Crystal & Case & Functional & Remark & Result \\
\hline
elementary step N2O* → N2* + O* on O-covered Ir(111) with 9.7 preadsorbed O atoms per nm² & 1.03 nm² cell & rev-vdW-DF2 & not checked against measurements; the search may have missed a lower arrangement of the layer & reaction energy with each species adsorbed separately -1.01 eV \\
the reaction CH2CO* → CH2* + CO* on Rh(100) & - & harmonic transition-state theory on RPBE//rev-vdW-DF2 & - & log10 of the forward rate constant in s⁻¹ at 200 °C 10.3; log10 of the forward rate constant in s⁻¹ at 300 °C 11.0; log10 of the forward rate constant in s⁻¹ at 400 °C 11.5; log10 of the backward rate constant in site⁻¹ s⁻¹ at 300 °C and unit coverages 3.5; log10 of the reactive sticking probability at 300 °C 0.0 \\
Pbcn-phase Hf0.75Zr0.25O2 with Mg substituting 6.25% of the cations, compensated by O vacancies at 3.12% of O sites & stress-free, one quasi-random Hf23Zr7Mg2O62 cell & r2SCAN+rVV10 & not checked against measurements & short lattice constant of the pseudocubic cell 4.941 Å; intermediate pseudocubic lattice constant 5.198 Å; longest pseudocubic lattice constant 5.645 Å \\
amorphous 2:1:3 indium-gallium-zinc oxide & O atom (bonded to 3 In and 1 Zn; 2.68 Å from the defect) at interstitial H (charge -1; as H on metal; nearest metals In at 1.8 Å, Ga at 1.9 Å, Zn at 2.5 Å, Zn at 3.2 Å and In at 3.3 Å) & HSE06 on r2SCAN geometries & such values missed their lab check; a learned potential made the glass; usually not the lowest form at this charge; includes a lasting rearrangement of the glass; the sign means little, as η is near 1 & ¹⁷O quadrupolar coupling constant C_Q -3.18 MHz \\
Hf(CH3O)4 + HBr → Hf(CH3O)3Br + CH3OH (gas-phase protonolysis) & - & ωB97M-V on a saddle from the learned potential OrbMol-v2 & not checked against measurements; DFT didn't confirm this saddle & electronic energy of the singlet transition state relative to the separated reactants -25.1 kJ/mol \\
gas-phase ligand exchange MoHCp(CO)3 + SiH2Cl2 → MoCpCl(CO)3 + SiH3Cl & - & ωB97M-V//ωB97X-D3(BJ) & not checked against measurements & H(products) − H(reactants) at 298 K 54.8 kJ/mol; ΔG_rxn (100 °C, 1 bar) 57.3 kJ/mol; ΔG_rxn (200 °C, 1 bar) 58.1 kJ/mol; ΔG_rxn (300 °C, 1 bar) 58.9 kJ/mol; ΔG_rxn (400 °C, 1 bar) 59.7 kJ/mol \\
Si & Pt–Li defect pair (Pt_Si–Li_i), charge 0, spin 1/2, about C1 symmetry, nucleus: Si with 3 Si at 2.35 to 2.38 Å, 1 Pt at 2.36 Å and 1 Li at 2.67 Å, 2.36 Å from the atom with the most spin & HSE & the ground state is unsure; the isotropic part lacks core polarization & ²⁹Si isotropic hf coupling (Axx + Ayy + Azz)/3 -104 MHz; anisotropic ²⁹Si hyperfine constant b (A∥ = a + 2b) -19.9 MHz \\
hydroxylated m-HfO2(-111) with 2.3 terminal and 2.3 bridging OH groups per nm² & band of the bend of OH bonded to two Hf (the highest in wavenumber of 4 such; one mode per cell) at the reacting site before the step O-H* + O-MoO2Cl* → (O)2MoO2* + HCl (earlier: MoO2Cl2 binds at O-H and loses Cl as HCl), 1.3 nm² cell & GGA-PBEsol & such values missed their lab check in r2SCAN+rVV10; other bonds also changed, which the equation doesn't show & harmonic vibrational wavenumber ν̃ 1110 cm^-1 \\
bare hexagonal La2O3(0001) surface & B atom (in B2H6; bonded to 3 H, and to O of the surface) of reacted B2H6 (rearranged), coverage 0.83 per nm² & r2SCAN on r2SCAN+rVV10 geometries & other products may be lower; a little less sure, as it converged slowly & final-state Bader charge of B, including the core-hole charge 0.60 e; core-hole-induced increase in the adsorbate's Bader electron count (overestimates CT) 0.49 \\
surface reaction Si3H8_ad → SiH3SiHSiH3_ad + H_ad on Si-terminated Mo3Si(110) in the presence of 14.8 coadsorbed F per nm² & 1.35 nm² cell & r2SCAN+rVV10//rev-vdW-DF2 & not checked against measurements; the surface itself rearranges; the layer rearranges into a lower form than its reference; it may split as it lands; may include a further rebuilding of the surface & reaction energy with each species adsorbed separately -0.08 eV \\
a free-standing (001) film of 6 cation layers cut from polar orthorhombic (Pca21) ZrO2 & polar axis c, 1×2 cell, with 2 × (OH⁻ added on the positive face and H⁺ added on the negative face), doped with 1 Be for Zr and 1 O vacancy per 53 Å² cell, dopants in the outermost cation layer at the polarization's positive face & r2SCAN on r2SCAN+rVV10 geometries & the same calculation in r2SCAN+rVV10 missed its lab check; includes a lasting rearrangement of the host; includes a rearrangement of a face with the dopants in the middle & ΔE_seg(Be) relative to the middle of the film, < 0 if favorable -0.542 eV per Be \\
amorphous ZnSnO3 & reaction Zn-O + H2 → Zn-H + H-O of one molecule with one Zn-O bond, at the bond with the lowest transition state found & r2SCAN on r2SCAN+rVV10 geometries & barely checked against measurements; a learned potential made the glass; probably about 0.2 eV too low, to judge by coupled cluster on molecules; the search is unsure in glasses with a metal; reducing the cations instead may be far more favourable; the molecule may have easier ways to react & activation energy relative to the molecule's lowest-energy state next to the bond 0.34 eV \\
amorphous indium-gallium oxide (1:2 In:Ga) & In atom (bonded to 5 O at 2.04 to 2.26 Å), defect-free, quenched sample 3 & r²SCAN & such values missed their lab check, which had only other elements; a learned potential made the glass & quadrupole coupling constant C_Q of ¹¹⁵In -169 MHz; quadrupolar asymmetry parameter ηQ 0.58 \\
amorphous 1:3:2 indium-gallium-zinc oxide & In atom (neighbours O at 2.03, 2.14, 2.16, 2.23 and 2.24 Å; nearest metal Ga at 2.95 Å; 2.18 Å from the defect) at an O vacancy (charge +2; the missing O was bonded to 2 In and 1 Ga; nearest metals In at 2.2 Å, Ga at 2.8 Å, In at 3.0 Å, Zn at 3.2 Å and Ga at 3.3 Å) & r2SCAN ΔSCF & not checked against measurements; a learned potential made the glass; without the cell's charged background, about 0.2 eV higher per unit of positive charge & In 3d core-level shift (CLS) from the mean In binding energy in the pristine film 0.63 eV \\
regular Si-O bond near the HfO2(100) (orthorhombic)/SiO2 (amorphous) interface & 0.6 Å into the amorphous SiO2 from interface 1, total charge 0, reaction: among the atoms of Si-O + H2O, a step that breaks Hf-O, Hf-O and O-H and forms Hf-O and O-H & r2SCAN+rVV10 & one path at one site in one model; not checked against measurements & reaction energy (negative = exothermic) 1.51 eV \\
inward diffusion of S at the stepped Mo(321) surface & 1.8 S atoms/nm², from its most stable site on the surface to that 2.15 to 4.3 Å deep & BEEF-vdW + harmonic transition-state theory on rescaled rev-vdW-DF2 geometries and vibrations & not checked against measurements; rough, as the saddle is mainly a motion of other atoms; the saddle leads to a state with a displaced host atom & decimal logarithm of the rate constant k in reciprocal seconds at 200 °C -59.2; decimal logarithm of the rate constant k in reciprocal seconds at 300 °C -46.7; decimal logarithm of the rate constant k in reciprocal seconds at 400 °C -37.9 \\